Simulation summary

DFT (r2SCAN) predicts that GaTi<sub>4</sub>B<sub>2</sub> (space group Cmcm) has a magnetic moment per atom of 0.00 μB/atom.
r2SCAN+rVV10 predicts that gadolinium tritelluride (space group Cmcm) has a magnetic moment per atom of 0.00 μB/atom.
DFT (r2SCAN) predicts that In<sub>2</sub>Cs<sub>8</sub>O<sub>7</sub> (space group P2<sub>1</sub>/c) has a magnetic moment per atom of 0.00 μB/atom.
r2SCAN+rVV10 gives Fe<sub>6</sub>Ge<sub>5</sub> (space group C2/m) a magnetic moment per atom of 1.13 μB/atom.
DFT (r2SCAN) gives UK<sub>4</sub>O<sub>5</sub> (space group P-1) a magnetic moment per atom of 0.00 μB/atom.
DFT (r2SCAN) gives Mn<sub>11</sub>Sb<sub>8</sub> (space group Pmn2<sub>1</sub>) (remark: the magnetic order is undecided) a magnetic moment per atom of 0.65 μB/atom.
DFT (PBEsol) gives In<sub>2</sub>SbSe (space group P4/mmm) a magnetic moment per atom of 0.00 μB/atom.
r2SCAN+U predicts that titanium sesquioxide (space group C2/c) (remark: the magnetic order is undecided) has a magnetic moment per atom of 0.00 μB/atom.